* bare a-InGaZnO₄ (amorphous InGaZnO₄) surface, band of the symmetric C-H stretch of CH3 bonded to two Zn (one mode per cell) at the reacting site after the step AlMe2* → AlMe* + Me* (earlier: AlMe3 monomer dissociates at its bond to Me), 1.2 nm² per periodic cell: DFT-PBEsol (remark: not checked against measurements; one small patch, and a learned potential made the glass; the product may have lower forms; rough, from few k-points) infrared intensity (per cell, summed over both in-plane directions) 4.6 km/mol
* NH₂/NH-terminated β-Si₃N₄(0001) (6.0 NH₂ nm⁻², 6.0 NH nm⁻²), band of the rock of CH3 bonded to N (mixed with the rock of CH3 bonded to C; the higher in wavenumber of 2 such; 2 modes per cell) at the reacting site before the step N-Hf(NH2)(NEtMe)2* + NH3 → N-Hf(NH2)2(NEtMe)* + HNEtMe (earlier: Hf(NEtMe)4 binds at N-H and loses NEtMe as HNEtMe, then NH3 replaces the grafted group's NEtMe with NH2, releasing HNEtMe), 1.5 nm² per periodic cell: DFT-PBEsol (remark: not checked against measurements; rough, from few k-points) infrared intensity (per cell, summed over both in-plane directions) 140 km/mol